{"compound": "adsorbed CH2CHOH on Rh(111)", "method": "rev-vdW-DF2", "adsorption zero-point energy difference, adsorbed minus free state [eV]": 0.01, "Bader net charge Q_ads [e]": -0.10, "Δφ on adsorption at 1.01 nm² per adsorbate [eV]": -0.60, "highest harmonic vibrational frequency of the adsorbate [cm-1]": 3463}
{"compound": "SiHF3 adsorbed on Si-terminated hexagonal MoSi2(10-11)", "method": "rev-vdW-DF2", "adsorption zero-point energy difference, adsorbed minus free state [eV]": 0.02, "Bader net charge Q_ads [e]": -0.04, "Δφ on adsorption at 1.07 nm² per adsorbate [eV]": 0.06, "highest harmonic vibrational frequency of the adsorbate [cm-1]": 2295}
{"compound": "tmeda adsorbed on Ni/Si-terminated NiSi(111)", "system": "tmeda: tetramethylethylenediamine", "method": "rev-vdW-DF2", "adsorption zero-point energy difference, adsorbed minus free state [eV]": 0.1, "Bader net charge Q_ads [e]": -0.02, "Δφ on adsorption at 1.16 nm² per adsorbate [eV]": -1.91, "highest harmonic vibrational frequency of the adsorbate [cm-1]": 3032}
{"compound": "adsorbed CF2O on Ru(0001)", "method": "rev-vdW-DF2", "remark": "some starts fell apart, so it may be short-lived", "adsorption zero-point energy difference, adsorbed minus free state [eV]": -0.02, "Bader net charge Q_ads [e]": -0.81, "Δφ on adsorption at 1.02 nm² per adsorbate [eV]": 0.46, "highest harmonic vibrational frequency of the adsorbate [cm-1]": 969}
{"compound": "HCl adsorbed on Mo(110)", "method": "rev-vdW-DF2", "remark": "some starts fell apart, so it may be short-lived", "adsorption zero-point energy difference, adsorbed minus free state [eV]": 0.02, "Bader net charge Q_ads [e]": -0.02, "Δφ on adsorption at 1.12 nm² per adsorbate [eV]": -0.40, "highest harmonic vibrational frequency of the adsorbate [cm-1]": 2615}
{"compound": "adsorbed CHCF on Ir(111)", "method": "rev-vdW-DF2", "adsorption zero-point energy difference, adsorbed minus free state [eV]": 0.07, "Bader net charge Q_ads [e]": -0.35, "Δφ on adsorption at 1.03 nm² per adsorbate [eV]": -0.17, "highest harmonic vibrational frequency of the adsorbate [cm-1]": 3049}
{"compound": "Ti(N(CH3)2)3Cp adsorbed on Al-terminated Al3Ti(110)", "method": "rev-vdW-DF2", "adsorption zero-point energy difference, adsorbed minus free state [eV]": 0.08, "Bader net charge Q_ads [e]": -0.24, "Δφ on adsorption at 1.87 nm² per adsorbate [eV]": -1.08, "highest harmonic vibrational frequency of the adsorbate [cm-1]": 3153}
{"compound": "SiF3N(CH3)2 adsorbed on C49 TiSi2(021) with Si termination (a < c < b setting)", "method": "rev-vdW-DF2", "adsorption zero-point energy difference, adsorbed minus free state [eV]": 0.02, "Bader net charge Q_ads [e]": -0.01, "Δφ on adsorption at 1.36 nm² per adsorbate [eV]": -0.33, "highest harmonic vibrational frequency of the adsorbate [cm-1]": 3023}
{"compound": "HCN adsorbed on Si-terminated TaSi2(10-12)", "method": "rev-vdW-DF2", "adsorption zero-point energy difference, adsorbed minus free state [eV]": 0.09, "Bader net charge Q_ads [e]": -2.23, "Δφ on adsorption at 1.53 nm² per adsorbate [eV]": -0.15, "highest harmonic vibrational frequency of the adsorbate [cm-1]": 3013}
{"compound": "CO adsorbed on Si-terminated MnP-type RhSi(011) (axes b < a < c)", "method": "rev-vdW-DF2", "adsorption zero-point energy difference, adsorbed minus free state [eV]": 0.06, "Bader net charge Q_ads [e]": -0.22, "Δφ on adsorption at 1.58 nm² per adsorbate [eV]": 0.12, "highest harmonic vibrational frequency of the adsorbate [cm-1]": 1861}
{"compound": "SiH3I on the Ru/Si-terminated CsCl-type RuSi(110) surface", "method": "rev-vdW-DF2", "remark": "a pose with a barely broken bond is lower; some starts fell apart, so it may be short-lived", "adsorption zero-point energy difference, adsorbed minus free state [eV]": -0.03, "Bader net charge Q_ads [e]": 0.04, "Δφ on adsorption at 0.97 nm² per adsorbate [eV]": -0.04, "highest harmonic vibrational frequency of the adsorbate [cm-1]": 2150}
{"compound": "adsorbed SiH3CH2CHCH2 on Si-terminated CoSi2(111)", "method": "rev-vdW-DF2", "adsorption zero-point energy difference, adsorbed minus free state [eV]": 0.02, "Bader net charge Q_ads [e]": -0.53, "Δφ on adsorption at 1.12 nm² per adsorbate [eV]": -0.58, "highest harmonic vibrational frequency of the adsorbate [cm-1]": 3009}
{"compound": "atomic I adsorbed on Sc/Si-terminated ScSi(010) (axes c < a < b)", "method": "rev-vdW-DF2", "remark": "the program warned about an electronic state", "adsorption zero-point energy difference, adsorbed minus free state [eV]": 0.01, "Bader net charge Q_ads [e]": -0.71, "Δφ on adsorption at 1.16 nm² per adsorbate [eV]": 0.64, "highest harmonic vibrational frequency of the adsorbate [cm-1]": 96}
{"compound": "SiH3CH3 on Ni-terminated δ-Ni2Si(100), axes b < a < c", "method": "rev-vdW-DF2", "adsorption zero-point energy difference, adsorbed minus free state [eV]": -0.01, "Bader net charge Q_ads [e]": 0.05, "Δφ on adsorption at 1.05 nm² per adsorbate [eV]": -0.11, "highest harmonic vibrational frequency of the adsorbate [cm-1]": 3023}
{"compound": "adsorbed NbI5 on Si-terminated NbSi2(10-12)", "method": "rev-vdW-DF2", "remark": "some starts fell apart, so it may be short-lived", "adsorption zero-point energy difference, adsorbed minus free state [eV]": 0.01, "Bader net charge Q_ads [e]": -0.67, "Δφ on adsorption at 1.53 nm² per adsorbate [eV]": 0.32, "highest harmonic vibrational frequency of the adsorbate [cm-1]": 182}
{"compound": "SiCl3CH2CHCH2 on the mixed cobalt/silicon-terminated CoSi (100) surface", "method": "rev-vdW-DF2", "remark": "an adsorbed state has a lower form, perhaps behind a barrier", "adsorption zero-point energy difference, adsorbed minus free state [eV]": 0.03, "Bader net charge Q_ads [e]": -0.23, "Δφ on adsorption at 1.17 nm² per adsorbate [eV]": -0.46, "highest harmonic vibrational frequency of the adsorbate [cm-1]": 3079}
{"compound": "CpH* on IrAl(110) (Al/Ir termination)", "method": "rev-vdW-DF2", "adsorption zero-point energy difference, adsorbed minus free state [eV]": 0.06, "Bader net charge Q_ads [e]": -0.41, "Δφ on adsorption at 1.02 nm² per adsorbate [eV]": -0.93, "highest harmonic vibrational frequency of the adsorbate [cm-1]": 3069}
{"compound": "C2H6 adsorbed on Mo/N-terminated β-Mo2N(001)", "method": "rev-vdW-DF2", "adsorption zero-point energy difference, adsorbed minus free state [eV]": 0, "Bader net charge Q_ads [e]": -0.04, "Δφ on adsorption at 1.08 nm² per adsorbate [eV]": -0.40, "highest harmonic vibrational frequency of the adsorbate [cm-1]": 3021}
{"compound": "adsorbed SiCl4 on W(110)", "method": "rev-vdW-DF2", "adsorption zero-point energy difference, adsorbed minus free state [eV]": 0, "Bader net charge Q_ads [e]": -0.17, "Δφ on adsorption at 1.14 nm² per adsorbate [eV]": -0.84, "highest harmonic vibrational frequency of the adsorbate [cm-1]": 572}
{"compound": "AlFI2 on the mixed aluminum/cobalt-terminated CoAl (110) surface", "method": "rev-vdW-DF2", "remark": "an adsorbate has partly split; some starts fell apart, so it may be short-lived", "adsorption zero-point energy difference, adsorbed minus free state [eV]": 0.01, "Bader net charge Q_ads [e]": 0.09, "Δφ on adsorption at 0.91 nm² per adsorbate [eV]": -0.04, "highest harmonic vibrational frequency of the adsorbate [cm-1]": 811}
{"compound": "Al(CH3CH(CH2)CH3)Cl2 adsorbed on Al/Sc-terminated Al3Sc(111)", "method": "rev-vdW-DF2", "adsorption zero-point energy difference, adsorbed minus free state [eV]": -0.01, "Bader net charge Q_ads [e]": -0.98, "Δφ on adsorption at 1.16 nm² per adsorbate [eV]": -0.08, "highest harmonic vibrational frequency of the adsorbate [cm-1]": 3004}
{"compound": "adsorbed O2 on Co(0001)", "method": "rev-vdW-DF2", "remark": "some starts fell apart, so it may be short-lived", "adsorption zero-point energy difference, adsorbed minus free state [eV]": 0.03, "Bader net charge Q_ads [e]": -0.77, "Δφ on adsorption at 0.85 nm² per adsorbate [eV]": 0.57, "highest harmonic vibrational frequency of the adsorbate [cm-1]": 969}
{"compound": "cyclo[CH2CH2CH2CHCH] adsorbed on Al-terminated γ-TiAl(110)", "method": "rev-vdW-DF2", "adsorption zero-point energy difference, adsorbed minus free state [eV]": 0.01, "Bader net charge Q_ads [e]": -0.08, "Δφ on adsorption at 1.37 nm² per adsorbate [eV]": -0.46, "highest harmonic vibrational frequency of the adsorbate [cm-1]": 3093}
{"compound": "SiClF3 adsorbed on Si-terminated Mo3Si(110)", "method": "rev-vdW-DF2", "adsorption zero-point energy difference, adsorbed minus free state [eV]": 0.02, "Bader net charge Q_ads [e]": -0.06, "Δφ on adsorption at 1.35 nm² per adsorbate [eV]": -0.03, "highest harmonic vibrational frequency of the adsorbate [cm-1]": 963}